{"formula": "Pd20Te7", "sg": "R-3", "xc": "rev-vdW-DF2", "electronic density of states near the Fermi level (within about 0.4 eV) [states/eV per atom]": 0.453}
{"formula": "Y2Ni4ZnAs3", "sg": "P-4m2", "case": "V_{As}^{0} defect (4-fold site), 30 atoms per supercell", "xc": "DFT-HSE06", "electronic density of states near the Fermi level (within about 0.4 eV) [states/eV per atom]": 0.404}
{"formula": "CaCu2O3", "sg": "Pmmn", "xc": "rev-vdW-DF2", "electronic density of states near the Fermi level (within about 0.4 eV) [states/eV per atom]": 0.280}
{"formula": "Nb2Cr3Co", "sg": "R-3m", "case": "Ni_{Co} defect, 1/4 substitution", "xc": "DFT-r2SCAN", "electronic density of states near the Fermi level (within about 0.4 eV) [states/eV per atom]": 1.262}
{"formula": "Mo3B2", "sg": "P4/mbm", "case": "Cl substituting for B, 1 in 12", "xc": "DFT-PBEsol", "electronic density of states near the Fermi level (within about 0.4 eV) [states/eV per atom]": 0.567}
{"formula": "La6In2NF", "sg": "Fm-3m", "xc": "HSE03", "electronic density of states near the Fermi level (within about 0.4 eV) [states/eV per atom]": 0.568}
{"formula": "Mg2ZrAu2Ga2", "sg": "C2/m", "xc": "DFT (LDA)", "electronic density of states near the Fermi level (within about 0.4 eV) [states/eV per atom]": 0.432}
{"formula": "Sr3Si5", "sg": "P31m", "case": "H_{i}^{0} defect, 24 atoms per supercell", "xc": "DFT (LDA)", "electronic density of states near the Fermi level (within about 0.4 eV) [states/eV per atom]": 0.328}
{"formula": "MgTiPt6", "sg": "P4/mmm", "case": "Nb_{Ti} defect, 1/4 substitution", "xc": "DFT-r2SCAN", "electronic density of states near the Fermi level (within about 0.4 eV) [states/eV per atom]": 0.537}
{"formula": "CrZrCN", "sg": "R3m", "xc": "WC", "remark": "not the ground state", "electronic density of states near the Fermi level (within about 0.4 eV) [states/eV per atom]": 0.462, "spin polarization near the Fermi level [%]": 55.19, "largest local magnetic moment (spin contribution) [μB]": 2.332}
{"formula": "WVS2Se2", "sg": "P1", "xc": "r2SCAN+D3(BJ)", "remark": "doubtful: the cell's symmetry or starting geometry may have kept it from a lower structure", "electronic density of states near the Fermi level (within about 0.4 eV) [states/eV per atom]": 0.501}
{"formula": "YbPt2B", "sg": "P6_222", "xc": "DFT-PBEsol", "remark": "doubtful: the average over energy may be far from the value at the Fermi level itself, and can even change the other way", "electronic density of states near the Fermi level (within about 0.4 eV) [states/eV per atom]": 4.072}
{"formula": "Ag2CuAlSe4", "sg": "I-4", "case": "neutral Se-on-Ag antisite (site 1 of 2), 32-atom cell", "xc": "DFT-r2SCAN", "electronic density of states near the Fermi level (within about 0.4 eV) [states/eV per atom]": 0.553}
{"formula": "CaLaNi4In2", "sg": "Pmm2", "case": "V_{La}^{0} defect, 32 atoms per supercell", "xc": "BEEF-vdW", "electronic density of states near the Fermi level (within about 0.4 eV) [states/eV per atom]": 0.806}
{"formula": "Y3SeS2", "sg": "P-3m1", "xc": "HISS", "electronic density of states near the Fermi level (within about 0.4 eV) [states/eV per atom]": 0.416}
{"formula": "Nb5MoC3N3", "sg": "P3m1", "case": "V_{N}^{0} defect (site 1 of 3), 48 atoms per supercell", "xc": "DFT-PBEsol", "electronic density of states near the Fermi level (within about 0.4 eV) [states/eV per atom]": 0.384}
{"formula": "PdAu4Ag5", "sg": "P4/mmm", "case": "V_{Ag}^{0} defect (site 2 of 3), 40 atoms per supercell", "xc": "DFT-PBEsol", "electronic density of states near the Fermi level (within about 0.4 eV) [states/eV per atom]": 0.347}
{"formula": "Zr8Ga4CN3", "sg": "P-3m1", "case": "Ga_{Zr}^{0} defect (site 3 of 4), 48 atoms per supercell", "xc": "DFT-PBEsol", "electronic density of states near the Fermi level (within about 0.4 eV) [states/eV per atom]": 0.353}
{"formula": "Ta7Cr6", "sg": "R-3m", "xc": "DFT-r2SCAN", "electronic density of states near the Fermi level (within about 0.4 eV) [states/eV per atom]": 0.757}
{"formula": "Ba3Pt7Cu2", "sg": "R-3m", "case": "V_{Pt}^{0} defect (7-fold site), 36 atoms per supercell", "xc": "DFT-HSE06", "electronic density of states near the Fermi level (within about 0.4 eV) [states/eV per atom]": 0.257}
{"formula": "Ti3NbRu4", "sg": "P4/mmm", "case": "V_{Ti}^{0} defect (site 1 of 2), 32 atoms per supercell", "xc": "DFT-PBEsol", "remark": "doubtful", "electronic density of states near the Fermi level (within about 0.4 eV) [states/eV per atom]": 0.401}
{"formula": "BaMg2Au2", "sg": "I4/mmm", "xc": "r2SCAN-L", "electronic density of states near the Fermi level (within about 0.4 eV) [states/eV per atom]": 0.503}
{"formula": "CaZnGa3", "sg": "I-4m2", "xc": "WC", "electronic density of states near the Fermi level (within about 0.4 eV) [states/eV per atom]": 0.223}
{"formula": "CaLa3In8", "sg": "R3m", "xc": "mBEEF", "electronic density of states near the Fermi level (within about 0.4 eV) [states/eV per atom]": 0.577}
{"formula": "Zr4V3N7", "sg": "R3m", "case": "S_{N} defect (site 7 of 7), 4.76% S doping", "xc": "DFT-PBEsol", "remark": "doubtful: a reported test of magnetic order or of stability may not show what is said of it", "electronic density of states near the Fermi level (within about 0.4 eV) [states/eV per atom]": 0.523}
{"formula": "Pd9In2Sb", "sg": "P4/mmm", "case": "Ag_{In} defect, 1/8 substitution", "xc": "DFT-PBEsol", "electronic density of states near the Fermi level (within about 0.4 eV) [states/eV per atom]": 0.661}
{"formula": "Ti2CGe", "sg": "R-3m", "case": "Ge_{Ti}^{0} defect, 28 atoms per supercell", "xc": "DFT-PBEsol", "electronic density of states near the Fermi level (within about 0.4 eV) [states/eV per atom]": 0.466}
{"formula": "Sr3Ag9In2", "sg": "C2/m", "case": "Ba_{Sr} defect (18-fold site), 1/6 substitution", "xc": "DFT-r2SCAN", "electronic density of states near the Fermi level (within about 0.4 eV) [states/eV per atom]": 0.412}
{"formula": "CaMgIn", "sg": "Pnma", "xc": "DFT (LDA)", "electronic density of states near the Fermi level (within about 0.4 eV) [states/eV per atom]": 0.631}
{"formula": "Zr2Ta2MoC5", "sg": "Cm", "case": "P_{C} defect (next to 6 Ta), 1/15 substitution", "xc": "DFT-r2SCAN", "electronic density of states near the Fermi level (within about 0.4 eV) [states/eV per atom]": 0.336}
{"formula": "Nb12Se3S", "sg": "Fm-3", "xc": "DFT (LDA)", "electronic density of states near the Fermi level (within about 0.4 eV) [states/eV per atom]": 0.580}
{"formula": "Fe6Ga2N", "sg": "P4/mmm", "case": "Cr_{Fe} defect (12-fold site), 1/24 substitution", "xc": "r2SCAN+rVV10", "remark": "doubtful: the run may have ended in a false, metastable or unconverged electronic or spin state", "electronic density of states near the Fermi level (within about 0.4 eV) [states/eV per atom]": 0.638, "spin polarization near the Fermi level [%]": -36.49, "total magnetic moment per cell [μB]": 59.22, "largest local magnetic moment (spin contribution) [μB]": 2.776}